r2SCAN+rVV10 gives C24H34N2O2Si2 in P-1, No. 2 a Pugh's ratio B/G of 2.38, a longitudinal sound velocity of 3.72 km s⁻¹, a speed of sound (transverse waves) of 1.93 km s⁻¹, an average sound speed v_avg of 2.16 km s⁻¹, a Debye temperature of 310 K and a minimum lattice thermal conductivity of 0.98 W m-1 K-1. DFT-r2SCAN gives Ba3AlSb2O9 in P-3m1, No. 164 (remark: metallic, and in good metals electrons carry most of the heat) a Pugh's ratio B/G of 1.65, a longitudinal sound velocity of 6.42 km s⁻¹, a speed of sound (transverse waves) of 3.72 km s⁻¹, an average sound speed v_avg of 4.13 km s⁻¹, a Debye temperature of 516 K and a minimum lattice thermal conductivity of 1.4 W m-1 K-1.